First-principles data

- Al7BN8 (space group Cm), vanadium (V, which isn't a vacancy) on Al's site, an ordered alloy, on the 4b site with 4 N neighbours at a mean 1.90 Å: DD-RSH-CAM (remark: less sure for a partly filled d or f shell; a charge may not be stable; the carriers may be the host's own; this method missed its lab check) (3−/4−) CTL below the CBM 0.04 eV
- O-site F dopant in amorphous InGaZnO (In/Ga/Zn = 2/3/1), where the removed O had bonds to Ga (1.91 Å), Zn (1.95 and 1.98 Å) and In (2.20 Å): HSE06 (remark: a learned potential made the glass; not checked against measurements; one site in one model; one of its charges may have a lower form; the ion has left its site, so it's more like an interstitial near a neutral vacancy; a lower form of another sort isn't counted) (+/−) CTL below the CBM -0.49 eV
- an interstitial O2 molecule in amorphous In-Ga oxide (In:Ga = 1:5), at a site beside a void where it rests at charge 0 as a triplet O2 molecule, with O bonded to no metal, and O bonded to no metal: DD-PBE0 (remark: a learned potential made the glass; not checked against measurements, and a related check on crystals missed; one site in one model) (0/2−) CTL below the CBM 1.53 eV, (0/−) CTL below the CBM 1.89 eV, (−/2−) CTL below the CBM 1.16 eV
- nitrogen incorporated in place of oxygen in an amorphous Ga-Zn-O network (Ga-to-Zn ratio of 2 to 1), averaged across sites: HSE06 (remark: a learned potential made the glass; not checked against measurements, and a related check on crystals missed; the RPA puts such levels lower in energy) (+/−) CTL below the CBM 1.44 eV
- V_O in amorphous In-Sc-O (In:Sc = 5:1 at. ratio), averaged across sites: HSE06 (remark: a learned potential made the glass; not checked against measurements; the RPA puts such levels lower in energy; leaves out sites that trap nothing; at some sites another trap is over 1 eV lower) (2+/0) CTL below the CBM -0.42 eV, +2/0 defect level depth below the conduction band edge (positive = below EC), after any hop to a lower-energy site in each charge state -0.57 eV, trap depth of ε(+2/0) below the CBM, no hop between the two charge states -0.13 eV
- O_i in a melt-quenched a-InGaZnO₄ model, dT/dt = -270 K/ps during the quench, at a site where it rests at charge 0 as a peroxide ion, with O bonded to Ga at 1.84 Å, Zn at 2.01 Å, and O bonded to In at 2.13 Å: r2SCAN (remark: a learned potential made the glass; not checked against measurements, and a related check on crystals missed; the RPA puts such levels lower in energy; one site in one model) (0/2−) CTL below the CBM 0.95 eV
- oxygen vacancy in amorphous indium–gallium–zinc oxide (In:Ga:Zn atomic ratio 1:3:2), averaged across sites: HSE06 (remark: a learned potential made the glass; not checked against measurements; the RPA puts such levels lower in energy) (2+/0) CTL below the CBM 0.27 eV, +2/0 defect level depth below the conduction band edge (positive = below EC), after any hop to a lower-energy site in each charge state 0.13 eV
- interstitial O in amorphous Ga-Zn oxide (Ga:Zn = 5:1), at a site where it rests at charge 0 as a peroxide ion, with O bonded to Ga at 1.92 Å, Ga at 2.02 Å, and O bonded to Zn at 1.99 Å, Ga at 2.05 Å: HISS (remark: a learned potential made the glass; not checked against measurements, and a related check on crystals missed; a single hole may be bound too weakly; one site in one model) (0/−) CTL below the CBM 2.41 eV, (−/2−) CTL below the CBM 2.50 eV, (0/−) CTL above the VBM 2.02 eV, (−/2−) CTL above the VBM 1.93 eV
- O_i defect in amorphous In-Ga-Zn oxide, cation ratio In:Ga:Zn = 1:1:2, site hosting a peroxo group at defect charge 0, one O having Ga neighbors at 1.97 and 2.05 Å, its partner Ga at 1.92 Å and Zn at 1.95 Å: DD-PBE0 (remark: a learned potential made the glass; not checked against measurements, and a related check on crystals missed; one site in one model; includes a lasting rearrangement of the glass) (0/2−) CTL below the CBM 1.31 eV
- V_O in amorphous In-Si-O (In:Si = 5:1 at. ratio), average over 11 sites, each O site surrounded by 2 In + 1 Si: HSE06 (remark: a learned potential made the glass; not checked against measurements; the RPA puts such levels lower in energy; leaves out sites that trap nothing; some of its traps are shallow in r2SCAN, and may ionise in a larger cell) (2+/0) CTL below the CBM -0.85 eV, +2/0 defect level depth below the conduction band edge (positive = below EC), after any hop to a lower-energy site in each charge state -1.02 eV
- a-Ga₂O₃:O_i, at a site where it relaxes in charge state 0 to a peroxide ion, with O–Ga bonds of 1.97 and 1.98 Å on one O and 1.94 and 1.95 Å on the other: r2SCAN (remark: a learned potential made the glass; not checked against measurements, and a related check on crystals missed; a single hole may be bound too weakly; one site in one model; includes a lasting rearrangement of the glass) (−/2−) CTL below the CBM 1.60 eV, (−/2−) CTL above the VBM 0.81 eV
- V_O in amorphous In-Zn-O (In:Zn = 1:2 at. ratio), 156-atom supercell, sample 1: HISS (remark: a learned potential made the glass; not checked against measurements) energy separation EC − ET for the +2/0 transition between the lowest-energy sites of the two charge states -0.24 eV